Simulation summary

Sc$_2$Sn$_3$N$_4$ (R3m) | r2SCAN+rVV10 | V/N: 14.8 Å³/atom
Mg$_2$FeZnGe$_2$ (P4/nmm) | r2SCAN | mass density: 5.09 g/cc | decomposition energy (negative if stable): 52 meV/atom | E$_{coh}$: 3.03 eV per atom | total density of states (TDOS) at E$_F$: 0.17 per eV per atom
Cu$_2$B$_2$O$_5$ (P-1) | r2SCAN+U | compression modulus: 102 GPa
UCo$_5$ (R-3m) | r2SCAN | calculated band gap E$_g$: 0.00 eV
MnAl$_2$Si (P4$_2$/mnm) | r2SCAN | ΔE$_f$: -0.16 eV per atom
Mn$_2$AlC (R-3m) | r2SCAN | mass density: 5.47 g/cc | decomposition energy (negative if stable): 21 meV/atom | E$_{coh}$: 4.60 eV per atom | total density of states (TDOS) at E$_F$: 0.23 per eV per atom
LaCr$_3$As$_3$ (P2$_1$/m) | r2SCAN+rVV10 | mass density: 6.38 g/cc | decomposition energy (negative if stable): 75 meV/atom | E$_{coh}$: 4.21 eV per atom | total density of states (TDOS) at E$_F$: 0.31 per eV per atom
FeAu$_2$ (I4/mmm) | PBEsol+DMFT at 600 K with a fixed double counting, paramagnetic | E$_g$ (DMFT, paramagnetic): 0.0 eV | max. local √⟨m_z²⟩ (DMFT): 2.84 μ_B | max. long-lived local moment m$_z$ (DMFT, PM phase): 2.71 μ_B
Hf$_7$SiO$_{16}$ (P1) | r2SCAN | mass density: 9.46 g/cc | decomposition energy (negative if stable): 96 meV/atom | E$_{coh}$: 7.56 eV per atom
Al$_4$Si$_3$ (P4/mmm) | r2SCAN | mass density: 2.78 g/cc | decomposition energy (negative if stable): 319 meV/atom | E$_{coh}$: 3.73 eV per atom | total density of states (TDOS) at E$_F$: 0.41 per eV per atom
SrAuAs (P63/mmc) | r2SCAN+rVV10 | compression modulus: 67 GPa
Cu5GaO4 (C2) | r2SCAN | mass density: 5.55 g/cc | decomposition energy (negative if stable): 180 meV/atom | E$_{coh}$: 4.10 eV per atom
MnCo$_2$Al$_4$ (R-3m) | r2SCAN | total magnetic moment per atom: 0.00 μB per atom
V$_3$(PO$_4$)$_2$ (P4$_3$32) | r2SCAN+U | total magnetic moment per atom: 0.00 μB per atom
ordered CaTe$_{0.25}$Se$_{0.75}$ (R-3m) | the RPA on formation and cohesion (on r2SCAN's orbitals) | formation energy in the random phase approximation: -2.18 eV per atom | cohesive energy in the random-phase approximation: 4.12 eV per atom
Ni2IrO5 (C2/m) | r2SCAN+U | max. atomic moment: 1.70 μ_B | μ$_{0M}$: 0.00 T | magnitude of the spin polarisation of the Fermi-level density of states: 0.00 % | magnetic energy difference ΔE = E$_{other}$ − E$_{FM}$ (lowest-energy other order): -27 meV per magnetic atom
MgTa$_2$N$_4$ (P6$_3$mc) | r2SCAN | mass density: 8.77 g/cc | decomposition energy (negative if stable): 107 meV/atom | E$_{coh}$: 6.44 eV per atom
NaNiMn12Fe3W6O36 (P1) | r2SCAN+U (remark: the magnetic order is undecided) | max. atomic moment: 4.18 μ_B | μ$_{0M}$: 0.71 T | magnetic energy difference ΔE = E$_{other}$ − E$_{FM}$ (lowest-energy other order): -32 meV per magnetic atom
CoAlSi (P21/m) | r2SCAN | compression modulus: 153 GPa
Th2BTe (R-3m) | r2SCAN+rVV10 | calculated band gap E$_g$: 0.00 eV
Rb$_2$PdCr$_2$Te$_4$ (Fddd) | r2SCAN+rVV10 | V/N: 32.5 Å³/atom
PbZr$_3$O$_2$ (Cmcm) | r2SCAN+rVV10 | ΔE$_f$: -1.96 eV per atom
CeICl (P6$_3$mc) | r2SCAN+U (remark: the magnetic order is undecided) | max. atomic moment: 1.33 μ_B | μ$_{0M}$: 0.00 T | magnetic energy difference ΔE = E$_{other}$ − E$_{FM}$ (lowest-energy other order): 0.0 meV per magnetic atom
CoGa$_2$VTe$_6$ (P2$_1$/m) | r2SCAN+rVV10 | mass density: 6.01 g/cc | decomposition energy (negative if stable): 76 meV/atom | E$_{coh}$: 3.41 eV per atom | total density of states (TDOS) at E$_F$: 0.21 per eV per atom